CaYNi4Sn2 [#187]; r²SCAN; elastic modulus c11: 184 GPa; elastic modulus c12: 83.7 GPa; elastic modulus c13: 28.5 GPa; elastic modulus c33: 60.8 GPa; elastic modulus c44: 30.8 GPa
Ba3AsBr2 [#71]; r²SCAN+rVV10; orbital-resolved DOS at EF for Ba 5d (eV⁻¹ per Ba atom): 0.63; orbital-resolved DOS at EF for As 4s (eV⁻¹ per As atom): 0.003; orbital-resolved DOS at EF for As 4p (eV⁻¹ per As atom): 0.056; orbital-resolved DOS at EF for Br 4p (eV⁻¹ per Br atom): 0.026
La2MgZnTe5 [#36]; r²SCAN+rVV10; mean atoms-in-molecules (AIM) charge on La: 1.73 e; mean atoms-in-molecules (AIM) charge on Mg: 1.64 e; mean atoms-in-molecules (AIM) charge on Zn: 0.55 e; mean atoms-in-molecules (AIM) charge on Te: -1.13 e
RbK2PuI6 [#146]; r²SCAN+U; E_form: -1.62 eV/atom
La2Ni3CuGe4 [#115]; r²SCAN; shear modulus: 58.5 GPa; elastic modulus (E): 150 GPa; Poisson ratio: 0.29; calculated density: 7.76 g/cc; incompressibility K: 117 GPa; universal anisotropy index (5G_V/GR + KV/KR − 6): 0.35
KCuMgSe2 [P2/c]; r²SCAN+rVV10; valence-band separation Ev1 − Ev2: 0.08 eV
CmVO3 [#62]; r²SCAN+U shifted to the HSE06 gap; a-axis refractive index at 589 nm: 2.49; real part of the refractive index for E ∥ b at 589 nm: 2.38; n (E ∥ c, λ = 589 nm): 2.52
β-cobalt(II) orthosilicate; r²SCAN+U shifted to the HSE06 gap; long-wavelength refractive index: 1.88; ε∞: 3.55; refractive index at a wavelength of 589 nm: 1.92; zero-frequency electronic birefringence Δn(0): 0.028; Δn at 589 nm: 0.032; reciprocal dispersive power: 39; vs experiment: refractive index = 1.95 (beta (modified spinel), at 589 nm, greatest principal value)
CrRuAs [#189]; r²SCAN; Cr 3d orbital occupancy per atom: 5.0; band center ε_3d − EF of occupied Cr states: -2.01 eV; Ru 4d orbital occupancy per atom: 7.4; band center ε_4d − EF of occupied Ru states: -2.61 eV; As 4s orbital occupancy per atom: 1.5; band center ε_4s − EF of occupied As states: -12.49 eV
Rb2LaYSe4 [P2/m]; r²SCAN+rVV10; NN Y–Se separation: 2.90 angstrom; NN La–Se separation: 3.00 angstrom; NN Rb–Se separation: 3.39 angstrom
SrCa2SnS4 [#10]; r²SCAN+rVV10; linear pressure coefficient of Eg: -91.5 meV/GPa; theoretical dE_g/d ln V: 5.52 eV; theoretical derivative of the smallest direct gap with respect to ln V: 1.01 eV; incompressibility K: 60.3 GPa
Mn2TeSe2 [#71]; r²SCAN; reflectance dip wavelength: 670 nm; reflectivity at the bottom of the spectral dip: 38 %